At the SCAN level, Ge7Si (No. 156) (remark: doubtful: it includes the strain energy of another functional's geometry) shows a formation energy per atom of 0.0 eV/atom.

According to SevenNet-0 (machine-learned potential), MnNiAl2 (No. 123) has a formation energy per atom of -0.5 eV/atom.

According to r²SCAN+rVV10, GeO (No. 64) has a formation energy per atom of -1.1 eV/atom. Measurements on GeO (phase not stated) find a formation enthalpy of -261.9 kJ/mol (298.15 K, brown form).

According to LDA, MoReTe4 (P-6m2) has a formation energy per atom of 0.0 eV/atom.